Computed values

According to MACE-MPA-0 (machine-learned potential), Zn2SSe (space group P3m1) (-1% biaxial strain in the (0001) plane) has an energy relative to the unstrained cell of 1.828 meV/atom and a mean in-plane stress, positive in tension of -1.355 GPa. According to revPBE, trigonal Pb2Zn2SeSTe2 (space group No. 156) has a calculated smallest direct gap of 1.460 eV. At the GFN1-xTB (tight binding) level, beta-Si3N4 (space group P63/m) (-2.25% biaxial strain in the (10-10) plane, other dimensions held) shows a calculated smallest direct gap of 5.318 eV. Experiment gives unstrained Si3N4 (γ, spinel, Fd-3m) a band gap of 5.05 eV (direct). According to PET-MAD-S 1.6 (machine-learned potential), TaAg3 (space group Pm-3m) (on the lattice of TaIr3) (remark: without LO-TO splitting) has a highest zone-center phonon frequency of 236 cm-1. At the MACE-MPA-0 (machine-learned potential) level, orthorhombic intermetallic NbMoRuCo (space group No. 47) shows a shear modulus (Hill average) of 63.03 GPa, a Young's modulus (Hill average) of 172.9 GPa, a Poisson's ratio (Hill average) of 0.372, a longitudinal speed of sound in a polycrystal of 5.574 km/s, a transverse speed of sound in a polycrystal of 2.518 km/s and an elastic Debye temperature of 346.1 K. At the PBE level, cubic cadmium zinc aluminum oxide (CdZnAl4O8) (space group No. 216) shows a bulk modulus of 180 GPa. According to PBE, cubic gallium germanide (GaGe) (space group No. 216) has a density of states within about 0.2 eV of the Fermi level of 0.617 states/eV per atom and a mean Fermi velocity of 7.219 10⁵ m/s. According to MACE-MPA-0+D3(BJ) (machine-learned potential), rhombohedral indium aluminum oxide (InAlO3) (space group No. 160) (remark: doubtful: the cell is unstable against strain in DFT) has an elastic constant C11 of 143.1 GPa, an elastic constant C12 of 193.3 GPa, an elastic constant C13 of 58.45 GPa, an elastic constant C33 of 64.32 GPa and an elastic constant C44 of 18.88 GPa. At the PET-MAD-S 1.6 (machine-learned potential) level, hexagonal lutetium gallium oxide (LuGaO3) (space group No. 194) (biaxial ε∥ = -1.6%, (11-20) plane) shows a volume of 11.7 Å³/atom. According to PBEsol, rhombohedral Zn2HfGeO6 (space group No. 146) has a volume of 10.5 Å³/atom. According to PBEsol, orthorhombic ZrP2S6 (space group No. 43) has a formation energy of -0.69 eV/atom. According to PBE, orthorhombic intermetallic FeIrNi2 (space group No. 25) (+1.5% uniaxial deformation along [010]) has a volume of 12.2 Å³/atom.